According to r2SCAN, the Mg-Rh-Sn compound Mg5Rh6Sn (space group Cmmm, orthorhombic) has a mean Bader basin volume (Mg) of 5.1 Å³, a mean Bader basin volume (Rh) of 23.1 Å³ and a mean Bader basin volume (Sn) of 15.9 Å³. According to r2SCAN, the magnesium iridium germanide MgIr4Ge6 (space group I-42m, tetragonal) has a calculated band gap of 0.00 eV. At the r2SCAN+rVV10 level, the cesium gadolinium holmium selenide Cs2GdHoSe4 (space group P-3m1, trigonal) shows a distance to the next valence band of its spin of 0.00 eV. According to r2SCAN, the rubidium neptunium titanium oxide Rb3NpTi2O8 (space group P-3m1, trigonal) has a net moment of 0.14 μB/atom. At the r2SCAN level, the Sr-Au-Sn compound SrAu9Sn2 (space group R-3m, rhombohedral) shows a mean Bader basin volume (Sr) of 19.0 Å³, a mean Bader basin volume (Au) of 21.1 Å³ and a mean Bader basin volume (Sn) of 23.3 Å³. At the r2SCAN level, the Mg-Ti-Zn compound MgTiZn2 (space group P4/mmm, tetragonal) shows a site moments (Ti) of 0.79 μB. According to r2SCAN, the Nb-V-Mo compound Nb2VMo2 (space group R-3m, rhombohedral) has a mean Bader charge (Nb) of 0.33 e, a mean Bader charge (V) of 0.62 e and a mean Bader charge (Mo) of -0.64 e. According to HSE06, the cesium selenide Cs2Se2 (space group Pbam, orthorhombic) has a calculated least direct gap of 2.35 eV and a calculated band gap with spin-orbit coupling of 2.24 eV. At the r2SCAN level, the Mn-Co-Ni compound Mn4Co3Ni (space group P4/mmm, tetragonal) shows a field gradient Vzz (Ni) of -1.76 ×10²¹ V/m², a field gradient's asymmetry (Ni) of 0.00, a quadrupole coupling size (Ni) of 6.89 MHz and a highest NQR line (Ni) of 3.44 MHz. According to r2SCAN, the Zr-In-Al compound Zr3In3Al2 (space group P-62m, hexagonal) has a plasma frequency of 2.84 eV, a rms Fermi velocity of 3.63 ×10⁵ m/s, a resistivity times mean free path of 27.6 ×10⁻¹⁶ Ω m², a lowest plasma frequency of 1.40 eV, a highest plasma frequency of 4.50 eV and a resistivity times mean free path along best axis of 12.0 ×10⁻¹⁶ Ω m². According to r2SCAN, Na2Ba2B10O17(OH)2 (space group C2) has an energy above hull of 0.0 meV/atom, a cohesive energy of 6.22 eV/atom and a density of 3.42 g/cm³. At the r2SCAN+U level, langasite Ba3Fe3NbO14Si2 shows a gap slope with pressure of -3.4 meV/GPa, a calculated gap slope with log volume of 0.30 eV, a calculated least direct gap slope with log volume of 0.20 eV, a log moment slope with log volume of 0.07 and a hydrostatic bulk modulus of 90.4 GPa. At the r2SCAN+rVV10 level, C4H4CoN2O6V2 (space group C2/c, monoclinic) shows an electrons per atom (filled shells, Co 3d) of 7.1, a band centre from the valence band top (filled shells, Co 3d) of -2.21 eV, an electrons per atom (filled shells, V 3d) of 2.9, a band centre from the valence band top (filled shells, V 3d) of -4.68 eV, an electrons per atom (filled shells, C 2p) of 2.4 and a band centre from the valence band top (filled shells, C 2p) of -6.07 eV. According to r2SCAN+rVV10 shifted to the HSE06 gap, GeI6Sn2 (space group P-31m, trigonal) has a refractive index at 589 nm (across c) of 3.03 and a refractive index at 589 nm (along c) of 2.88. According to r2SCAN, the hafnium zirconium titanium nitride Hf2ZrTiN (space group P4/mmm, tetragonal) has a states at Fermi level with spin-orbit coupling of 0.56 per eV per atom and a cohesive energy with spin-orbit coupling of 6.19 eV/atom. At the r2SCAN level, the La-Ru-Rh-In compound La6RuRhIn2 (space group R-3, rhombohedral) shows an energy of formation of -0.51 eV/atom. At the r2SCAN+rVV10 shifted to the HSE06 gap level, Sr3Si2P4 (space group C2/c) shows a refractive index at long wavelengths of 2.80, an electronic permittivity of 7.82, a refractive index at 589 nm of 3.34, a birefringence at long wavelengths of 0.167, a birefringence at 589 nm of 0.345 and an onset of direct absorption at 1 per μm of 2.00 eV. According to r2SCAN+U, the thallium nickel gallium oxide TlNiGaO4 (space group Imma, orthorhombic) has a mean spins with what they induce (Ni) of 2 μB. At the r2SCAN level, the cesium cadmium fluoride Cs3Cd4F12 (space group Im-3m, cubic) shows a mean Bader basin volume (Cs) of 30.4 Å³, a mean Bader basin volume (Cd) of 13.8 Å³ and a mean Bader basin volume (F) of 15.0 Å³. At the r2SCAN level, the Ce-Mg-Tl compound CeMgTl (space group P-62m, hexagonal) shows a nearest neighbours (Mg–Tl) of 3.01 Å and a nearest neighbours (Ce–Tl) of 3.31 Å. At the r2SCAN level, Cr2RhB2 (space group Immm) shows an electrons per atom (filled shells, Cr 3d) of 5.0, a band centre from the Fermi level (filled shells, Cr 3d) of -2.12 eV, an electrons per atom (filled shells, Rh 4d) of 8.1, a band centre from the Fermi level (filled shells, Rh 4d) of -3.77 eV, an electrons per atom (filled shells, B 2p) of 2.6 and a band centre from the Fermi level (filled shells, B 2p) of -4.71 eV. According to r2SCAN, the La-Ga-Al compound La2Ga5Al3 (space group Ibam, orthorhombic) has a width of hyperbolic range of 0.00 eV and a mean interband ε2 from 800 to 2500 nm of 54. At the r2SCAN+rVV10 level, As2La6PSe3 (space group C2/m, monoclinic) shows a states at the Fermi level of 0.39 per eV per atom. According to r2SCAN, Li4P3 (space group Pnma) has a nearest neighbours (P–P) of 2.14 Å and a nearest neighbours (Li–P) of 2.44 Å.